First-principles data

transition-state theory on optB88-vdW//r2SCAN+rVV10 run on bare a-HfO₂, HfCl4 adsorbed on a full inhibitor layer of aniline (bound by aniline → C6H6N* + H*; 1.7 per nm²), less one molecule per cell,, 1.19 nm² cell (remark: not checked against measurements; one patch of a glass that a learned potential made; the reference layer relaxed to a lower form; with estimated vibrations) finished: Arrhenius activation energy of molecular desorption (250 °C) = 2.70 eV, log10 of the rate constant of molecular desorption in s⁻¹ (150 °C) = -15.1, log10 of the rate constant of molecular desorption in s⁻¹ (250 °C) = -8.9, log10 of the rate constant of molecular desorption in s⁻¹ (350 °C) = -4.7
ωB97M-V//r2SCAN+rVV10 run on amorphous SiO₂ film surface with an areal OH density of 4.1/nm², (tert-butylimido)tris(dimethylamido)tantalum adsorbed on a full inhibitor layer of (dimethylamino)trimethylsilane (bound by SiMe3(NMe2) + H* → SiC3H9* + C2H7N; 2.8 per nm²), less one molecule per cell,, 1.45 nm² cell (remark: not checked against measurements; one patch of a glass that a learned potential made; the slab has a lower form) finished: molecular adsorption energy (negative if bound) = -0.87 eV